DFT results

## Fd-3m Y2Ti2O7(110) on Pm-3m BaSnO3(110)
r2SCAN+rVV10 with HSE06 band edges results
valence band offset of Y2Ti2O7 with respect to BaSnO3: 0.0445 eV
conduction band offset of Y2Ti2O7 with respect to BaSnO3: 1.96 eV

## Sr2Ge (001)/SrO (100) heterojunction
r2SCAN+rVV10 with HSE06 band edges results
valence band offset of Sr2Ge with respect to SrO: 3.61 eV
conduction band offset of Sr2Ge with respect to SrO: -0.383 eV

## LiF (100)/KYS2 (10-14) heterojunction
r2SCAN+rVV10 with HSE06 band edges results
valence band offset of LiF with respect to KYS2: -4.64 eV
conduction band offset of LiF with respect to KYS2: 3.95 eV

## CaCd2P2 (0001)/WSe2 (0001) heterojunction
r2SCAN+rVV10 with HSE06 band edges results
valence band offset of CaCd2P2 with respect to WSe2: 0.780 eV
conduction band offset of CaCd2P2 with respect to WSe2: 0.983 eV

## R-3c CaCO3(10-14) on R-3m KNdS2(10-11)
r2SCAN+rVV10 with HSE06 band edges results
remark: 4f levels left out
valence band offset of CaCO3 with respect to KNdS2: -2.35 eV
conduction band offset of CaCO3 with respect to KNdS2: 1.71 eV

## TlI (001)/La3TaO7 (001) heterojunction
r2SCAN+rVV10 with HSE06 band edges results
valence band offset of TlI with respect to La3TaO7: 1.21 eV
conduction band offset of TlI with respect to La3TaO7: -1.46 eV

## ZnF2 (101)/Bi2O3 (010) heterojunction
r2SCAN+rVV10 with HSE06 band edges results
valence band offset of ZnF2 with respect to Bi2O3: -3.01 eV
conduction band offset of ZnF2 with respect to Bi2O3: 0.0858 eV

## Cmc21 Si2N2O(010) on R-3m B(10-11)
r2SCAN+rVV10 with HSE06 band edges results
valence band offset of Si2N2O with respect to B: -3.11 eV
conduction band offset of Si2N2O with respect to B: 1.49 eV

## I-42d AgInS2(101) on F-43m InP(110)
r2SCAN+rVV10 with HSE06 band edges results
valence band offset of AgInS2 with respect to InP: -0.250 eV
conduction band offset of AgInS2 with respect to InP: -0.179 eV

## WSe2 (0001)/PbS (100) heterojunction
r2SCAN+rVV10 with HSE06 band edges results
valence band offset of WSe2 with respect to PbS: -0.723 eV
conduction band offset of WSe2 with respect to PbS: 0.249 eV

## Fmmm Rb2P3(001) on P42/mnm SnO2(110)
r2SCAN+rVV10 with HSE06 band edges results
valence band offset of Rb2P3 with respect to SnO2: 3.24 eV
conduction band offset of Rb2P3 with respect to SnO2: 1.74 eV

## CaPdF6 (01-12)/BaAl2O4 (0001) heterojunction, coincidence cell 2
r2SCAN+rVV10 with HSE06 band edges results
valence band offset of CaPdF6 with respect to BaAl2O4: -2.44 eV
conduction band offset of CaPdF6 with respect to BaAl2O4: -3.63 eV

## KGa3 (112)/Ge (100) heterojunction
r2SCAN+rVV10 with HSE06 band edges results
valence band offset of KGa3 with respect to Ge: -0.162 eV
conduction band offset of KGa3 with respect to Ge: -0.314 eV

## Fddd Ag2SeO4(011) on Pa-3 PtP2(110)
r2SCAN+rVV10 with HSE06 band edges results
valence band offset of Ag2SeO4 with respect to PtP2: -1.02 eV
conduction band offset of Ag2SeO4 with respect to PtP2: -0.747 eV

## F-43m InAs(110) on I-42d CuInSe2(110)
r2SCAN+rVV10 with HSE06 band edges results
valence band offset of InAs with respect to CuInSe2: 0.312 eV
conduction band offset of InAs with respect to CuInSe2: -0.139 eV

## ZnSnAs2 (110)/P2O5 (100) heterojunction
r2SCAN+rVV10 with HSE06 band edges results
valence band offset of ZnSnAs2 with respect to P2O5: 5.85 eV
conduction band offset of ZnSnAs2 with respect to P2O5: -1.11 eV

## CaTiO3 (010)/Cu2ZnSnS4 (100) heterojunction
r2SCAN+rVV10 with HSE06 band edges results
valence band offset of CaTiO3 with respect to Cu2ZnSnS4: -1.52 eV
conduction band offset of CaTiO3 with respect to Cu2ZnSnS4: 1.08 eV

## TlBiTe2 (0001)/GaAs (111)B heterojunction
r2SCAN+rVV10 with HSE06 band edges results
valence band offset of TlBiTe2 with respect to GaAs: -0.466 eV
conduction band offset of TlBiTe2 with respect to GaAs: -1.58 eV

## BaMg2As2 (0001)/Te2O5 (001) heterojunction, coincidence cell 3
r2SCAN+rVV10 with HSE06 band edges results
valence band offset of BaMg2As2 with respect to Te2O5: 2.85 eV
conduction band offset of BaMg2As2 with respect to Te2O5: 1.09 eV

## RbTbSe2 (0001)/CuInSe2 (110) heterojunction
r2SCAN+rVV10 with HSE06 band edges results
remark: 4f levels left out
valence band offset of RbTbSe2 with respect to CuInSe2: 1.04 eV
conduction band offset of RbTbSe2 with respect to CuInSe2: 2.84 eV

## trigonal La2O3 (01-11)/AgAlTe2 (110) heterojunction
r2SCAN+rVV10 with HSE06 band edges results
valence band offset of La2O3 with respect to AgAlTe2: -2.30 eV
conduction band offset of La2O3 with respect to AgAlTe2: 1.01 eV

## K2PdCl4 (201)/CsGeI3 (11-20) heterojunction
r2SCAN+rVV10 with HSE06 band edges results
valence band offset of K2PdCl4 with respect to CsGeI3: -2.07 eV
conduction band offset of K2PdCl4 with respect to CsGeI3: -0.0855 eV

## Ba3As2O8 (01-15)/BaO (100) heterojunction, coincidence cell 2
r2SCAN+rVV10 with HSE06 band edges results
valence band offset of Ba3As2O8 with respect to BaO: -2.76 eV
conduction band offset of Ba3As2O8 with respect to BaO: 0.288 eV

## Cu2MgSiS4 (010)/Ge2Sb2Te5 (0001) heterojunction
r2SCAN+rVV10 with HSE06 band edges results
valence band offset of Cu2MgSiS4 with respect to Ge2Sb2Te5: -1.29 eV
conduction band offset of Cu2MgSiS4 with respect to Ge2Sb2Te5: 1.49 eV